Computed values

Crystal & System & Functional & Remark & log10 uptake-rate ratio, Ru(0001) over Si$_3$N$_4$, at 150 °C (lower bound) & log10 uptake-rate ratio, Ru(0001) over Si$_3$N$_4$, at 250 °C (lower bound) & log10 uptake-rate ratio, Ru(0001) over Si$_3$N$_4$, at 350 °C (lower bound) & Upper limit of log10 of the uptake rate on Ru(0001) over that on Si$_3$N$_4$ at 150 °C & Upper limit of log10 of the uptake rate on Ru(0001) over that on Si$_3$N$_4$ at 250 °C & Upper limit of log10 of the uptake rate on Ru(0001) over that on Si$_3$N$_4$ at 350 °C \\
\hline
bare Ru(0001) versus amorphous Si$_3$N$_4$ with 4.3 NH$_2$ and 4.3 NH per nm² & initial uptake of tricarbonyl(trimethylenemethane)ruthenium after the inhibitor bis(dimethylamino)dimethylsilane (100 Pa; a full layer wherever it stays), precursor at 10 Pa & transition-state theory on rev-vdW-DF2//r²SCAN+rVV10 (no better than guessing on published processes) & this method missed its lab check on sticking probabilities; first steps on ideal surfaces, not a film's selectivity; one patch of a glass that a learned potential made; the limits are for a further step that takes 1 s or no time; the slab has a lower form; this approach missed its lab check on selectivity; uptake on Ru(0001) may be too high & -2.8 & -2.4 & -2.1 & 2.4 & 3.1 & 2.5 \\